BiGe2O6 [P-31m], non-spin-polarized
functional: r2SCAN+rVV10
energy of formation: -1.64 eV/atom

Y2TeS2 [Immm]
functional: DFT-r2SCAN
net moment: 0.00 μB/atom

AlGe4In7Li4Sb4 [R3m]
functional: r2SCAN+rVV10
density: 5.28 g/cm³
energy above competing phases: 26 meV/atom
cohesive energy: 3.06 eV/atom

HfO2 [I4/m]
functional: PBE0
energy of formation: -3.53 eV/atom
observed: HfO2 (monoclinic, P21/c): formation enthalpy -1144.7 kJ/mol (298 K)

O7Ta2Zr [C2]
functional: DFT-r2SCAN
density: 6.70 g/cm³
energy above competing phases: 15 meV/atom
cohesive energy: 7.42 eV/atom

Al4GaMg [Cmcm]
functional: DFT-r2SCAN
ratio of the second-greatest to the greatest of the three principal plasma energies: 0.97
share of sunlight that a flat surface absorbs: 8 %
transmittance of daylight through a film 10 nm thick: 9 %
plasmonic quality −ε1/ε2 at 633 nm: 2.90
reflectance at 633 nm: 92 %
contrast of the reflectance between polarisations at 633 nm: 2 points

AsBGa2S2 [P3m1]
functional: r2SCAN+rVV10
energy of formation: -0.52 eV/atom

CaGd2ThAs4 [C2/c], temperature: 300
functional: Boltzmann equation in PET-OMat, on a structure that the potential relaxed and DFT didn't
mean lattice thermal conductivity at 300 K by the Boltzmann equation in a learned potential: 5.69 W/(m K)
lattice thermal conductivity in its best direction at 300 K by the Boltzmann equation in a learned potential: 6.80 W/(m K)
lattice thermal conductivity in its worst direction at 300 K by the Boltzmann equation in a learned potential: 5.05 W/(m K)
ratio of the best direction's lattice thermal conductivity to the worst's at 300 K by the Boltzmann equation in a learned potential: 1.35
mean lattice thermal conductivity with one isotope of each element at 300 K by the Boltzmann equation in a learned potential: 5.74 W/(m K)
mean width of the phonons, as a share of their frequency, at 300 K by the Boltzmann equation in a learned potential: 0.61 %

GeSn2Ta5 [I4/mcm], gap: HSE06
functional: Meep, on r2SCAN
mask's difference in best focus between two pitches: 5.4 nm
contrast of the mask's dense lines: 96.7 %

SnSO4 (stannous sulfate) [Pnma]
functional: DFT-r2SCAN
density: 3.99 g/cm³
energy above competing phases: 45 meV/atom
cohesive energy: 4.39 eV/atom
observed: density 4.15 g/cm³ (orthorhombic, 298 K)

YSi3O [P-3m1]
functional: DFT-r2SCAN
net moment: 0.00 μB/atom

CSi2Ti6 [P-62m]
functional: DFT-r2SCAN
phonon-limited resistivity at 300 K along the best direction: 8.32 μΩ cm
ratio of the highest to the lowest resistivity by direction: 6.75
phonon-limited resistivity at 77 K by Ziman's formula in r2SCAN: 1.30 μΩ cm
rise of the phonon-limited resistivity with temperature at 300 K in r2SCAN: 0.428 % per K
Drude lifetime of the electrons at 300 K in r2SCAN: 28.1 fs
plasma energy in r2SCAN: 3.01 eV